First-principles data

crystal  method  remark  result
cubic YN(100) on top of cubic Ge(100)  r2SCAN+rVV10 with HSE06 band edges  -  valence band offset of YN with respect to Ge -1.49 eV; conduction band offset of YN with respect to Ge -1.10 eV
P63mc BeO(11-20) on P41212 TeO2(101)  r2SCAN+rVV10  -  ideal work of separation (W_sep) 0.743 J/m^2; smallest cross-interface atomic separation 1.65 angstrom; interface dipole Δ 1.24 eV
rhombohedral RbLaO2(10-14) on top of tetragonal CuInS2(110)  r2SCAN+rVV10 with HSE06 band edges  -  valence band offset of RbLaO2 with respect to CuInS2 -0.530 eV; conduction band offset of RbLaO2 with respect to CuInS2 3.03 eV
tetragonal InGaSb2(100) [zincblende (110)] deposited on tetragonal Cu2HgSiTe4(103), coincidence cell 3  r2SCAN+rVV10  -  ideal work of separation (W_sep) 0.538 J/m^2; smallest cross-interface atomic separation 2.61 angstrom; interface dipole Δ -0.287 eV
monoclinic SrAl4O7(100) on top of hexagonal MoTe2(0001)  r2SCAN+rVV10 with HSE06 band edges  -  valence band offset of SrAl4O7 with respect to MoTe2 -1.47 eV; conduction band offset of SrAl4O7 with respect to MoTe2 2.92 eV
hexagonal GaN(0001)B deposited on hexagonal MoS2(0001), coincidence cell 2  r2SCAN+rVV10  -  ideal work of separation (W_sep) 0.662 J/m^2; smallest cross-interface atomic separation 2.33 angstrom; interface dipole Δ 0.327 eV
cubic RuAl(110) deposited on rhombohedral KTbS2(10-14)  r2SCAN+rVV10  -  smallest cross-interface atomic separation 2.39 angstrom; interface dipole Δ 1.59 eV
monoclinic CuAl(001) deposited on tetragonal Hf3Te2(001)  r2SCAN+rVV10  -  ideal work of separation (W_sep) 0.907 J/m^2; smallest cross-interface atomic separation 2.56 angstrom; ΔΦ (CuAl relative to Hf3Te2) 0.409 eV
cubic VN(100) deposited on cubic ScPtSb(100)  r2SCAN+rVV10  this method failed a lab check: work of separation  ideal work of separation (W_sep) 1.22 J/m^2
tetragonal AgGaSe2(101) deposited on cubic PbTe(110)  r2SCAN+rVV10  -  ideal work of separation (W_sep) 0.576 J/m^2; smallest cross-interface atomic separation 2.73 angstrom; interface dipole Δ 0.573 eV
monoclinic Ta2O5(100) deposited on monoclinic HfZrO4(10-2) [ferroelectric hafnia (210)]  r2SCAN+rVV10  -  ideal work of separation (W_sep) 2.01 J/m^2; smallest cross-interface atomic separation 2.01 angstrom; interface dipole Δ 0.727 eV
tetragonal Ir3Si(101) deposited on tetragonal CoSn2(110)  r2SCAN+rVV10  -  ideal work of separation (W_sep) 3.39 J/m^2; smallest cross-interface atomic separation 2.57 angstrom; ΔΦ (Ir3Si relative to CoSn2) 0.475 eV
hexagonal ZrB2(10-11)/rhombohedral CuGaO2(01-12) interface  r2SCAN+rVV10 with HSE06 band edges  this method failed a lab check: a barrier's change between two metals on one substrate  n-SBH 0.712 eV; p-SBH 1.73 eV
Mo(110) on Na2O(111) (antifluorite structure)  r2SCAN+rVV10  this method failed a lab check: a work of adhesion's change between two substrates  separation work 0.580 J/m^2; work of adhesion (capped at twice the metal surface energy) 0.579 J/m^2; contact angle 146 degrees
CdSe/Zn0.4375Cd0.1875Mg0.375Se0.6875Te0.3125 on Zn0.125Cd0.875Se(001)  HSE06+SOC  -  conduction band offset of Zn0.4375Cd0.1875Mg0.375Se0.6875Te0.3125 with respect to CdSe 0.805 eV; valence band offset of CdSe with respect to Zn0.4375Cd0.1875Mg0.375Se0.6875Te0.3125 -0.189 eV; calculated Eg(CdSe) 1.37 eV; calculated Eg(Zn0.4375Cd0.1875Mg0.375Se0.6875Te0.3125) 1.99 eV
C15 YRh2(111) deposited on rhombohedral PdCoO2(0001)  r2SCAN+rVV10  -  ideal work of separation (W_sep) 4.50 J/m^2; smallest cross-interface atomic separation 1.98 angstrom; ΔΦ (YRh2 relative to PdCoO2) -4.48 eV